DFT results

| Formula | Space group | Method | Remark | Formation energy referenced to the Fm-3m phases of LuAlF6 and LuAlH6 [meV/atom] |
|---|---|---|---|---|
| LuAlH4F2 | I4/mmm | r2SCAN+D4 | doubtful: it includes the strain energy of another functional's geometry | 12.89 |